First-principles data

formula & symmetry & theory & remark & result \\
\hline
Ru2YSi2 & Fmmm, #69 & DFT-PBEsol & doubtful: it relaxed to a cell whose proportions differ from the given one's by over 8% & DOS near EF (about ±0.4 eV) 0.503 states/eV per atom; highest Γ-point phonon frequency of the simulation cell 401.2 cm^-1 \\
NbZr2N3 & P-3m1, #164 & WC & - & DOS near EF (about ±0.2 eV) 0.363 states/eV per atom \\